Simulation summary

formula, space group, functional, mean Bader charge (Ti) [e], mean Bader charge (W) [e]
TiW2, P-3m1, r2SCAN, 1.22, -0.61